{"compound": "YScGe2", "space_group": "Pmc21, No. 26", "system": "neutral Ge vacancy defect (v_Ge) (next to 2 Ge, 3 Sc and 4 Y), 32-atom host supercell, chemical potentials taken from the elemental phases", "method": "DFT (r2SCAN)", "formation enthalpy [eV]": 2.3}
{"compound": "Ga7P2As5", "space_group": "I-4m2", "system": "neutral As vacancy (site 2 of 3), 28-atom cell, from the pure elements", "method": "DFT (r2SCAN)", "formation enthalpy [eV]": 3.3}
{"compound": "Ag14GaSn", "space_group": "Amm2, No. 38", "system": "neutral Ag vacancy defect (v_Ag) (site 1 of 7), 32-atom host supercell, chemical potentials taken from the elemental phases", "method": "DFT (r2SCAN)", "formation enthalpy [eV]": 0.9}
{"compound": "ordered MoSe1.5Te0.5", "system": "neutral Te vacancy defect (v_Te) in a sheet, 36-atom host supercell, chemical potentials taken from the elemental phases", "method": "hybrid DFT (HSE06)", "formation enthalpy [eV]": 2.2}
{"compound": "ordered Sn0.375Ge0.25Si0.375", "space_group": "P3m1, No. 156", "system": "neutral Si vacancy defect (v_Si) (site 3 of 3), 32-atom host supercell, chemical potentials taken from the elemental phases", "method": "r²SCAN+SOC", "remark": "doubtful: it includes the strain energy of another functional's geometry", "formation enthalpy [eV]": -0.1}
{"compound": "W4Ni9", "space_group": "R-3m, No. 166", "system": "neutral W vacancy defect (v_W) (16-fold site), in the nickel-rich limit, using a cell of 52 atoms", "method": "DFT (PBEsol)", "formation enthalpy [eV]": 3.3}
{"compound": "Zr3CoSi3", "space_group": "C2/m, No. 12", "system": "neutral Zr vacancy defect (v_Zr) (10-fold site), 42-atom host supercell, chemical potentials taken from the elemental phases", "method": "hybrid DFT (HSE06)", "remark": "doubtful: it includes the strain energy of another functional's geometry", "formation enthalpy [eV]": 4.0}
{"compound": "ScHf2TaC4", "space_group": "P2/m", "system": "neutral Sc-on-Ta antisite, 32-atom cell, from the pure elements", "method": "DFT (PBEsol)", "formation enthalpy [eV]": 1.4}
{"compound": "TiNi2Al", "space_group": "P63/mmc, No. 194", "system": "neutral Ti-on-Ni antisite defect (Ti_Ni), 32-atom host supercell, chemical potentials taken from the elemental phases", "method": "hybrid DFT (HSE06)", "remark": "doubtful: it includes the strain energy of another functional's geometry", "formation enthalpy [eV]": 2.0}
{"compound": "Ru3Ir2Cu2Al3", "space_group": "P-1, No. 2", "system": "neutral Al vacancy defect (v_Al) (8-fold site), 30-atom host supercell, chemical potentials taken from the elemental phases", "method": "DFT (r2SCAN)", "formation enthalpy [eV]": 4.4}
{"compound": "BaAu3Bi3", "space_group": "P63/m, No. 176", "system": "neutral Au vacancy defect (v_Au), 28-atom host supercell, chemical potentials taken from the elemental phases", "method": "DFT-LDA", "remark": "doubtful: it includes the strain energy of another functional's geometry", "formation enthalpy [eV]": 0.9}
{"compound": "Ir3Al4", "space_group": "R-3m, No. 166", "system": "neutral Al vacancy defect (v_Al) (13-fold site), in the aluminum-rich limit, using a cell of 28 atoms", "method": "hybrid DFT (HSE06)", "remark": "doubtful: it includes the strain energy of another functional's geometry", "formation enthalpy [eV]": 4.0}
{"compound": "Nb4Pd5", "space_group": "I4/mmm, No. 139", "system": "neutral Pd-on-Nb antisite defect (Pd_Nb), in the palladium-rich limit, using a cell of 27 atoms", "method": "hybrid DFT (HSE06)", "remark": "doubtful: it includes the strain energy of another functional's geometry", "formation enthalpy [eV]": -1.0}
{"compound": "Y3Sc5N8", "space_group": "P2/m, No. 10", "system": "neutral N vacancy defect (v_N) (site 4 of 4), 32-atom host supercell, chemical potentials taken from the elemental phases", "method": "PET-OMat-S (machine-learned potential)", "formation enthalpy [eV]": 3.3}
{"compound": "Ag8In2Sn", "space_group": "P-1, No. 2", "system": "neutral Sn-on-In antisite defect (Sn_In), 33-atom host supercell, chemical potentials taken from the elemental phases", "method": "OFR2", "remark": "doubtful: it includes the strain energy of another functional's geometry", "formation enthalpy [eV]": 0.3}
{"compound": "K4ThO4", "space_group": "C2/m, No. 12", "system": "neutral Th-on-K antisite defect (Th_K) (4-fold site), 27-atom host supercell, chemical potentials taken from the elemental phases", "method": "DFT (r2SCAN)", "remark": "doubtful", "formation enthalpy [eV]": -3.0}
{"compound": "Ba2YbReO6", "space_group": "Fm-3m, No. 225", "system": "neutral Yb vacancy defect (v_Yb), 40-atom host supercell, chemical potentials taken from the elemental phases", "method": "DFT (PBEsol)", "remark": "doubtful: the run may have ended in a false, metastable or unconverged electronic or spin state", "formation enthalpy [eV]": 4.7}
{"compound": "AuGa5Te8", "space_group": "P-42m, No. 111", "system": "neutral Ga-on-Te antisite defect (Ga_Te) (next to 1 Au and 2 Ga), 28-atom host supercell, chemical potentials taken from the elemental phases", "method": "DFT (PBEsol)", "formation enthalpy [eV]": 1.3}
{"compound": "Ti3Mo2Al", "space_group": "P4/mmm, No. 123", "system": "neutral Al-on-Mo antisite defect (Al_Mo), 24-atom host supercell, chemical potentials taken from the elemental phases", "method": "vdW-DF3-opt1", "remark": "doubtful: it includes the strain energy of another functional's geometry", "formation enthalpy [eV]": -0.9}
{"compound": "Pt4Ni4Ge5Si3", "space_group": "Cm, No. 8", "system": "neutral Pt-on-Ge antisite defect (Pt_Ge) (site 1 of 4), 32-atom host supercell, chemical potentials taken from the elemental phases", "method": "DFT-LDA", "remark": "doubtful: it includes the strain energy of another functional's geometry", "formation enthalpy [eV]": 0.9}
{"compound": "ordered GaP0.625Sb0.375", "space_group": "R3, No. 146", "system": "neutral P-on-Sb antisite defect (P_Sb), 32-atom host supercell, chemical potentials taken from the elemental phases", "method": "r²SCAN+SOC", "remark": "doubtful: it includes the strain energy of another functional's geometry", "formation enthalpy [eV]": -0.6}
{"compound": "In3Ga3As4Sb2", "space_group": "Pm, No. 6", "system": "neutral As vacancy defect (v_As) (site 3 of 4), 24-atom host supercell, chemical potentials taken from the elemental phases", "method": "DFT (r2SCAN)", "formation enthalpy [eV]": 2.4}
{"compound": "NaAg3S2", "space_group": "Fd-3m, No. 227", "system": "neutral S vacancy defect (v_S), 24-atom host supercell, chemical potentials taken from the elemental phases", "method": "DFT (PBEsol)", "formation enthalpy [eV]": 1.7}
{"compound": "Sc3GaAl2N6", "space_group": "Pm, No. 6", "system": "neutral Sc-on-Al antisite defect (Sc_Al) (site 2 of 2), 24-atom host supercell, chemical potentials taken from the elemental phases", "method": "DFT (PBEsol)", "formation enthalpy [eV]": -1.5}